Computed values

lithium magnesium oxide (Li4MgO3) in Ibca, (321) facet by DFT-r2SCAN (remark: on (321), next to Mg and O) -> energy of H2's fragments side by side in r2SCAN -0.08 eV
(110)-oriented intermetallic Mg9PtAu6 surface in Pm-3m by DFT-r2SCAN (remark: on the Mg5PtAu2 side of (110), next to Pt) -> energy of H2's fragments side by side in r2SCAN -0.62 eV
(01-18)-oriented Dy2Mg2NiCuBi4 surface in R3m by DFT-r2SCAN (remark: on the second side of (01−18), next to Dy and Ni) -> energy of H2's fragments side by side in r2SCAN -0.66 eV
(001)-oriented intermetallic Hf8Cu5Pb2 surface in I4/mmm by DFT-r2SCAN (remark: on the Hf side of (001), next to Hf) -> energy of H2's fragments side by side in r2SCAN -1.54 eV
barium tungsten oxide (Ba9W7O27) in R-3m, (0001) facet by DFT-r2SCAN (remark: on the first side of (0001), next to O) -> energy of H2's fragments side by side in r2SCAN 1.33 eV
(20-1)-oriented Ag2Te2Se surface in R-3m by DFT-r2SCAN (remark: on (20−1), next to Se and Te) -> energy of H2's fragments side by side in r2SCAN -0.43 eV
lanthanum rhodium germanide (LaRhGe2) in Cmcm, (131) facet by DFT-r2SCAN (remark: on (131), next to La and Rh) -> energy of H2's fragments side by side in r2SCAN -0.36 eV
barium bismuth oxide (Ba8Bi2O11) in P-1, (-212) facet by DFT-r2SCAN (remark: on (−212), next to Ba and O) -> energy of H2's fragments side by side in r2SCAN -0.47 eV
(010)-oriented intermetallic ScSn surface in Cmcm by DFT-r2SCAN (remark: on (010), next to Sc and Sn) -> energy of H2's fragments side by side in r2SCAN 0.28 eV
FeIr2Ga2Al in P4/nmm, (001) surface by DFT-r2SCAN (remark: on (001), next to Ga) -> energy of H2's fragments side by side in r2SCAN -0.87 eV
magnesium manganese scandium sulfide (MgMnSc4S8) in F-43m, (110) facet by DFT-r2SCAN (remark: on (110), next to Mn, S and Sc) -> energy of H2's fragments side by side in r2SCAN 0.80 eV
(0001)-oriented SrLa2Y5NiBi6S2 surface in P63mc by DFT-r2SCAN (remark: on the first side of (0001), next to La and Sr) -> energy of H2's fragments side by side in r2SCAN -1.53 eV
(100)-oriented NiSiTe surface in P213 by DFT-r2SCAN (remark: on (100), next to Ni and Si) -> energy of H2's fragments side by side in r2SCAN 0.33 eV
(001)-oriented intermetallic Ti4Nb4Re4Hg3 surface in I4/mmm by DFT-r2SCAN (remark: on (001), next to Hg and Ti) -> energy of H2's fragments side by side in r2SCAN 0.84 eV
(110)-oriented intermetallic LiMgRhSn surface in F-43m by DFT-r2SCAN (remark: on (110), next to Rh) -> energy of H2's fragments side by side in r2SCAN -0.77 eV
(10-2)-oriented Y11HfGe6Se6 surface in C2 by DFT-r2SCAN (remark: on (10−2), next to Ge, Hf and Y) -> energy of H2's fragments side by side in r2SCAN 0.09 eV
(0001)-oriented RhSiTe surface in P-3m1 by DFT-r2SCAN (remark: on (0001), next to Te) -> energy of H2's fragments side by side in r2SCAN 1.31 eV
nickel copper zinc germanide (Ni2Cu2Zn3Ge) in R-3m, (01-18) facet by DFT-r2SCAN (remark: on (01−18), next to Cu and Ni) -> energy of H2's fragments side by side in r2SCAN -0.16 eV
lanthanum indium selenide (La5InSe4) in I4/m, (310) facet by DFT-r2SCAN (remark: on (310), nearest to In) -> energy of H2's fragments side by side in r2SCAN -0.51 eV
rhodium palladium zinc telluride (Rh7PdZn6Te) in Pmm2, (001) facet by DFT-r2SCAN (remark: on the first side of (001), next to Rh) -> energy of H2's fragments side by side in r2SCAN -1.33 eV
iridium bismuth antimonide (Ir2BiSb5) in C2/m, (110) facet by DFT-r2SCAN (remark: on the BiSb2 side of (110), next to Ir) -> energy of H2's fragments side by side in r2SCAN -0.61 eV
lithium nickel germanide (Li2NiGe) in F-43m, (111) facet by DFT-r2SCAN (remark: on the second side of (111), next to Ni) -> energy of H2's fragments side by side in r2SCAN -0.46 eV
lutetium bismuth oxide (LuBiO2) in R-3m, (01-12) facet by DFT-r2SCAN (remark: on (01−12), next to Bi, Lu and O) -> energy of H2's fragments side by side in r2SCAN 0.18 eV
lanthanum yttrium aluminum bromide (La2YAlBr3) in P4/mmm, (100) facet by DFT-r2SCAN (remark: on the LaYAlBr side of (100), nearest to Al) -> energy of H2's fragments side by side in r2SCAN -0.93 eV